Calculated properties

- Ru4Cu3Al7 (P4/mmm, No. 123): rev-vdW-DF2 density of states within about 0.4 eV of the Fermi level 0.358 states/eV per atom
- AlNbO4(001) slab (P2/c, No. 13), 7.3 Å thick film: r²SCAN calculated band gap 3.08 eV
- Rb2FeSe2O6 (R-3m), neutral Se vacancy, 44-atom cell: PBEsol (remark: doubtful: the moment doesn't fit the electron count, so bands are partly filled on this k-mesh) net spin moment of the cell 15.21 μB, largest spin moment on one atom 3.660 μB
- Li2Nb2Se3S (P3m1): r2SCAN+D3(BJ)-ATM hole mass (harmonic mean over directions) 0.609 m_e